Calculated properties

1. Ru(0001) surface with a 1/4 ML p(2×2) oxygen adlayer in hcp hollow sites, surface Ru atom (bonded to O and 9 Ru, and to Cl of the adsorbate; 1.1 Å below the adsorbate-free surface's top heavy atom; one of 3 alike) beside reacted ClF3 (split into Cl (on Ru) and 3 × F (on Ru)), adsorption density 0.99 nm⁻²: r2SCAN on r2SCAN+rVV10 geometries (remark: other products may be lower) Ru Bader charge (ground state) 0.38 e, q_Bader(Ru) with the core hole (hole charge included) 0.05 e
2. clean (110) surface of RuAl, surface Ru atom (bonded to 6 Al and 4 Ru, and to Cl of the adsorbate; 0.1 Å above the adsorbate-free surface's top heavy atom; one of 5 alike) beside reacted TiCl4 (split into Cl3Ti (on Al and Ru) and Cl (on Al and Ru)), adsorption density 1.00 nm⁻²: r2SCAN on r2SCAN+rVV10 geometries (remark: other products may be lower) Ru Bader charge (ground state) -1.44 e, q_Bader(Ru) with the core hole (hole charge included) -1.33 e, CLS_max − CLS_min for Ru 3d5/2 over like atoms (initial state) 0.14 eV
3. one Ru atom on suspended single-layer 1H-MoS2 with one O substituting for S on the upper side, adsorption geometry, approach from the underside: r2SCAN+rVV10 Bader effective charge of Ru, positive for electron loss 0.43 e, m_Hirshfeld(Ru) 1.28 μB, total spin moment of the cell 2 μB, nearest-neighbor Ru–S distance 2.24 angstrom, nearest-neighbor Ru–Mo distance 2.69 angstrom
4. cubic Nb [Im-3m, cubic], vacancy-assisted Ru migration, substituting for Nb, as a complex with a vacant Nb site: r²SCAN net Bader charge of the Ru atom in the transition state -1.18 e, magnetic moment of Ru at the transition state 0.0 μB, defect relaxation volume in the saddle-point configuration -12.2 Å3, shortest Ru-Nb interatomic distance at the saddle point 2.73 angstrom
5. Ru atom inserted into amorphous W39Si23N38, largest-void insertion with ionic relaxation, mean of the per-site values: r²SCAN (remark: a learned potential made the glass) atoms-in-molecules (AIM) charge on Ru in its relaxed site -0.16 e, VB(Ru), relaxed site 16.9 Å3, on-site magnetic moment of ruthenium in its relaxed configuration 0.0 μB, dNN of Ru at its relaxed site 2.12 angstrom
6. Ru atom inserted into amorphous HfO2, q = 0 e, averaged over the simulation cells: r²SCAN (remark: a learned potential made the glass) Bader charge of ruthenium (Ru) at the saddle point of the diffusion hop 0.27 e, total magnetisation at the diffusion saddle point 0 μB, shortest interatomic distance to Ru at the migration transition state 1.97 angstrom, strain energy of the amorphous host at the migration saddle point 3.02 eV
7. an extra Ru atom in amorphous Al2SiO5, charge +1, mean over cells: r²SCAN (remark: a learned potential made the glass) Bader charge of Ru at the start of migration 0.73 e, net spin moment at the start of migration 3 μB, dNN(Ru) in the initial state of migration 2.19 angstrom, glass strain energy at the initial minimum of the migration path 0.64 eV
8. orthorhombic MoN [Pnma, orthorhombic], vacancy-assisted Ru migration, Mo-site substitution plus Mo vacancy, b < c < a cell convention: r²SCAN net Bader charge of the Ru atom in the transition state 0.91 e, magnetic moment of Ru at the transition state 0.03 μB, defect relaxation volume in the saddle-point configuration -1.9 Å3, shortest Ru-N interatomic distance at the saddle point 2.15 angstrom, shortest Ru-Mo interatomic distance at the saddle point 2.70 angstrom